Simulation summary

Ba$_5$Ta$_2$O$_9$(O$_2$) (space group Cmcm) by r2SCAN => formation energy per atom -3.0 eV atom⁻¹
scheelite HfGeO$_4$ by HSE06 => computed lowest direct bandgap 6.40 eV, D$_{calc}$ 8.46 g/cm3, formation energy ΔE$_{cp}$ relative to the most competing phases -17 meV/atom
Pt3Ag2 (space group Cmcm) by r2SCAN => V/N 16 Å^3/atom
Ca3GeSe2S2 (space group Cc) by r²SCAN+rVV10 => total magnetic moment per atom 0.0 μB per atom
Ca3(AsO4)2 (space group C2/c) by r2SCAN => D$_{calc}$ 4.05 g/cm3, formation energy ΔE$_{cp}$ relative to the most competing phases 21 meV/atom, atomisation energy per atom 5.15 eV atom⁻¹ [experiment: Ca3(AsO4)2 (phase not stated): density = 3.62 g/cm³ (298 K, amorphous powder)]
Ta$_3$Ru$_{12}$Ga$_{10}$Ge (space group Amm2) by r2SCAN => formation energy per atom -0.5 eV atom⁻¹
Mg$_4$SbTe$_2$I (space group I$\bar{4}$2m) by r²SCAN+rVV10 => compression modulus 33 GPa
InSnI$_4$ (space group P1), compare: mixture by PBEsol against the same mixture relaxed again => formation energy with respect to competing phases (PBEsol) 45 meV/atom
Ti$_3$Mo$_3$Hg (space group P4/nmm) by r2SCAN => D$_{calc}$ 9.06 g/cm3, atomisation energy per atom 4.56 eV atom⁻¹, density of states at the Fermi level 1.097 per eV per atom
Ga4Ti7O16 (space group R-3m), (0001) surface by r2SCAN => surface energy γ 0.4 J/m²
KHf2Ta7C9 (space group P4/mmm) by r2SCAN => D$_{calc}$ 12.13 g/cm3, formation energy ΔE$_{cp}$ relative to the most competing phases 116 meV/atom, atomisation energy per atom 7.89 eV atom⁻¹, density of states at the Fermi level 0.30 per eV per atom
δ-Pd2Al3 (space group P-3m1) by r²SCAN+rVV10 => compression modulus 144 GPa
Ca4HfN4 (space group P-1) by HSE06 => computed lowest direct bandgap 2.28 eV, computed E$_g$ (with SOC) 2.15 eV
NiPtAl (space group P$\bar{6}$2m) by r2SCAN => computed VBM–CBM gap 0.0 eV
VP2O7 (space group P-1) by r2SCAN => shear elastic modulus 41 GPa, E 102 GPa
CaY$_7$Ge$_8$Te$_{24}$ (space group R3) by r²SCAN+rVV10 => D$_{calc}$ 5.37 g/cm3, formation energy ΔE$_{cp}$ relative to the most competing phases 26 meV/atom, atomisation energy per atom 3.97 eV atom⁻¹, density of states at the Fermi level 0.31 per eV per atom
Na$_3$GaAs$_2$ (space group Ibam) by HSE06 => computed lowest direct bandgap 1.40 eV, computed E$_g$ (with SOC) 1.34 eV
MgVO$_3$ (space group Cmcm) by r²SCAN+U => compression modulus 120 GPa
Bi$_3$Al$_5$O$_{12}$ (space group Ia$\bar{3}$d) by r2SCAN => shear elastic modulus 88 GPa, E 225 GPa
Ce$_2$Y$_2$O$_7$ (space group Fd$\bar{3}$m), (100) face by r²SCAN+rVV10 => surface energy γ 1.8 J/m²
BiSe (space group Cmcm) by r²SCAN+rVV10 => formation energy per atom -0.2 eV atom⁻¹ [experiment: BiSe (P-3m1): formation enthalpy = -48.1 kJ/mol (298.15 K, direct synthesis calorimetry)]
Cd$_2$GeS$_4$ (space group Fd$\bar{3}$m) by r2SCAN => D$_{calc}$ 4.70 g/cm3, formation energy ΔE$_{cp}$ relative to the most competing phases 139 meV/atom, atomisation energy per atom 3.05 eV atom⁻¹
Zr$_2$OsAl$_3$ (space group P6$_3$/mmc) by r2SCAN => average energy of a set of vacancies 2.34 eV
PbSn$_3$(SO$_4$)$_4$F$_8$ (space group P1) by r²SCAN+rVV10 => compression modulus 48 GPa